Computed values

SrTl<sub>2</sub>Pb (P4/mmm, tetragonal) (wavelength: 532, thickness: 10) was studied in DFT (PBEsol), where its chroma C* equals 4, its share of sunlight that a flat surface absorbs equals 19 %, its transmittance of daylight through a film 10 nm thick equals 29 %, its width of the hyperbolic range of photon energy equals 0.00 eV and its contrast of the reflectance between polarisations at 532 nm equals 1 points. Within DFT (PBE), SrTl<sub>3</sub> (Pm-3m, cubic) (wavelength: 633, thickness: 10) is found to have a chroma C* of 7, a share of sunlight that a flat surface absorbs of 16 %, a share of daylight that a film 10 nm thick passes of 45 % and a width of the hyperbolic range of photon energy of 0.00 eV. Within DFT (PBEsol), BaGe<sub>3</sub> (Pm-3m, cubic) (wavelength: 800, thickness: 10) is found to have a chroma C* of 0.00, a share of sunlight that a flat surface absorbs of 22 %, a transmittance of daylight through a film 10 nm thick of 15 %, a width of the hyperbolic range of photon energy of 0.00 eV and a contrast of the reflectance between polarisations at 800 nm of 0 points. Within r²SCAN+rVV10, SrHg<sub>6</sub>Te (Cmcm, orthorhombic) (wavelength: 633, thickness: 10) is found to have a chroma C* of 7, a share of sunlight that a flat surface absorbs of 49 %, a transmittance of daylight through a film 10 nm thick of 18 %, a width of the hyperbolic range of photon energy of 0.55 eV and a contrast of the reflectance between polarisations at 633 nm of 1 points.